Calculated properties

1. Sc2InN3 in I4/mmm: r2SCAN meta-GGA shear modulus (Hill average) 137.1 GPa, Young's modulus (Hill average) 335.5 GPa, elastic constant C11 409.7 GPa, elastic constant C12 77.19 GPa, elastic constant C13 127.2 GPa, elastic constant C33 339.6 GPa
2. Ag7Cu in P4/mmm: PET-OMAD-S (machine-learned potential) shear modulus (Hill average) 37.98 GPa, Young's modulus (Hill average) 102.9 GPa, elastic constant C11 174.7 GPa, elastic constant C12 71.64 GPa, elastic constant C13 106.2 GPa, elastic constant C33 139.7 GPa
3. Fe2CoNi4 in R3m: MEAM (force field) shear modulus (Hill average) 77.14 GPa, Young's modulus (Hill average) 203.8 GPa, elastic constant C11 316.0 GPa, elastic constant C12 137.3 GPa, elastic constant C13 119.5 GPa, elastic constant C33 326.2 GPa
4. TiMoAl2 in Imm2: PET-OMat-S (machine-learned potential) shear modulus (Hill average) 53.60 GPa, Young's modulus (Hill average) 142.5 GPa, Poisson's ratio (Hill average) 0.329, longitudinal speed of sound in a polycrystal 6.347 km/s, transverse speed of sound in a polycrystal 3.203 km/s, elastic Debye temperature 426.8 K
5. PtNi2Cu4 in R3m: PET-OMat-S (machine-learned potential) shear modulus (Hill average) 70.34 GPa, Young's modulus (Hill average) 186.0 GPa, elastic constant C11 303.6 GPa, elastic constant C12 121.1 GPa, elastic constant C13 108.8 GPa, elastic constant C33 286.9 GPa
6. Au2InAlTe4 in I-42m: r2SCAN meta-GGA shear modulus (Hill average) 16.83 GPa, Young's modulus (Hill average) 45.56 GPa, elastic constant C11 65.71 GPa, elastic constant C12 45.28 GPa, elastic constant C13 44.77 GPa, elastic constant C33 65.88 GPa
7. BaPtAl2 in R3m: SevenNet-0 (machine-learned potential) shear modulus (Hill average) 24.03 GPa, Young's modulus (Hill average) 63.59 GPa, elastic constant C11 131.0 GPa, elastic constant C12 62.60 GPa, elastic constant C13 31.15 GPa, elastic constant C33 69.15 GPa
8. Sc6O5 in C2/m: SevenNet-l3i5 (machine-learned potential) shear modulus (Hill average) 68.03 GPa, Young's modulus (Hill average) 177.5 GPa, highest zone-centre vibration of the computed cell 457.6 cm⁻¹, Poisson's ratio (Hill average) 0.305, longitudinal speed of sound in a polycrystal 7.518 km/s, transverse speed of sound in a polycrystal 3.983 km/s
9. HfZrIr6B in F-43m: MACE-MPA-0 (machine-learned potential) shear modulus (Hill average) 140.7 GPa, Young's modulus (Hill average) 363.7 GPa, highest zone-centre vibration of the computed cell 633.7 cm⁻¹, energy of mixing from Zr2Ir6B and Hf2Ir6B in the Fm-3m structure 2.200 meV/atom, Poisson's ratio (Hill average) 0.292, longitudinal speed of sound in a polycrystal 5.172 km/s
10. Ti6CuRhPt4 in I4/mmm: PET-OMAD-S (machine-learned potential) shear modulus (Hill average) 65.97 GPa, Young's modulus (Hill average) 176.6 GPa, highest zone-centre vibration of the computed cell 294.5 cm⁻¹, energy of mixing from Ti3RhPt2 and Ti3CuPt2 in the P4/mmm structure -8.997 meV/atom, Poisson's ratio (Hill average) 0.338, longitudinal speed of sound in a polycrystal 4.813 km/s
11. GaAl3As3Bi in R3m: PET-OMAD-S (machine-learned potential) shear modulus (Hill average) 30.10 GPa, Young's modulus (Hill average) 76.86 GPa, elastic constant C11 104.0 GPa, elastic constant C12 37.84 GPa, elastic constant C13 31.69 GPa, elastic constant C33 106.0 GPa
12. BaSrAl4O8 in Imm2: MACE-MPA-0 (machine-learned potential) shear modulus (Hill average) 48.02 GPa, Young's modulus (Hill average) 119.8 GPa, Poisson's ratio (Hill average) 0.247
13. Rb2MgCl2Br2 in I4/mmm: PET-MAD-S 1.6 (machine-learned potential) shear modulus (Hill average) 11.36 GPa, Young's modulus (Hill average) 28.94 GPa, elastic constant C11 43.52 GPa, elastic constant C12 13.59 GPa, elastic constant C13 10.35 GPa, elastic constant C33 37.41 GPa
14. Hf4ZrS4Se6 in Cm: PET-OMat-S+D3(BJ) (machine-learned potential) shear modulus (Hill average) 28.43 GPa, Young's modulus (Hill average) 69.04 GPa, Poisson's ratio (Hill average) 0.214
15. RbNa2SbO4 in I-42m: MACE-MPA-0 (machine-learned potential) shear modulus (Hill average) 16.80 GPa, Young's modulus (Hill average) 43.43 GPa, elastic constant C11 77.80 GPa, elastic constant C12 23.92 GPa, elastic constant C13 26.87 GPa, elastic constant C33 32.88 GPa
16. Ca3Hf2TiIr3Ga3 in Imm2: PET-OMat-S+D3(BJ) (machine-learned potential) shear modulus (Hill average) 52.20 GPa, Young's modulus (Hill average) 138.0 GPa, highest zone-centre vibration of the computed cell 298.9 cm⁻¹, energy of mixing from CaTiIrGa and CaHfIrGa in the F-43m structure -3.626 meV/atom, Poisson's ratio (Hill average) 0.322, longitudinal speed of sound in a polycrystal 4.314 km/s